YCuOSe in P4/nmm was studied in DFT-r2SCAN, where its hole effective mass m_h* in the (001) plane equals 0.64 mₑ and its hole effective mass along the c axis equals 3.1 mₑ. Within r2SCAN+U, CaCr₂HfO₆ in R3, #146 is found to have a hole effective mass m_h* in the (001) plane of 12 mₑ and a hole effective mass along the c axis of 42 mₑ. Rb₃MnBr₅ in I4/mcm, #140 was studied in r2SCAN+U+rVV10, where its hole effective mass m_h* in the (001) plane equals 7.0 mₑ and its hole effective mass along the c axis equals 7.0 mₑ. manganese(II) chromate in C2/m, #12 was studied in r2SCAN+U, where its hole mass m_h at 25 degrees from [101] equals 2.1 mₑ and its b-axis hole effective mass equals 2.7 mₑ. Na4MgSi2Se6 in C2 was studied in DFT-r2SCAN, where its m_h at 6° to [100] equals 1.1 mₑ, its b-axis hole effective mass equals 4.0 mₑ and its hole effective mass at 6° from the normal to the ab plane equals 12 mₑ. NiTiMoO₆ in P4₂nm, #102 was studied in r2SCAN+U, where its hole effective mass m_h* in the (001) plane equals 2.1 mₑ and its hole effective mass along the c axis equals 2.8 mₑ. Within DFT-r2SCAN, Cu₃O₂(PO₄) in Cmc2₁, #36 is found to have a hole effective mass along the c axis of 5.8 mₑ, a b-axis hole effective mass of 8.7 mₑ and an a-axis hole mass m_h,a of 19 mₑ. Ba₂ZnS₃ in Pnma, #62 was studied in r2SCAN+rVV10, where its hole effective mass along the c axis equals 1.0 mₑ, its a-axis hole mass m_h,a equals 1.3 mₑ and its b-axis hole effective mass equals 3.3 mₑ. GdY₃Fe₄O₁₂ in Pm, #6 was studied in r2SCAN+U, where its hole effective mass at 3° from the c axis equals 2.3 mₑ, its hole effective mass at 3° from the a* axis equals 2.6 mₑ and its b-axis hole effective mass equals 3.0 mₑ. Within r2SCAN+U, AmMo(PO₄)₂ in C2/m, #12 is found to have a m_h at 2° to [100] of 6.5 mₑ, a b-axis hole effective mass of 14 mₑ and a hole effective mass at 2° from the normal to the ab plane of 19 mₑ. ottemannite Sn2S3 in Pnma was studied in r2SCAN+rVV10, where its a-axis hole mass m_h,a equals 0.53 mₑ, its b-axis hole effective mass equals 0.97 mₑ and its hole effective mass along the c axis equals 2.1 mₑ. Within DFT-r2SCAN, CsNpV₂O₈ in C2/m, #12 is found to have a b-axis hole effective mass of 1.9 mₑ and an a-axis hole mass m_h,a of 6.8 mₑ.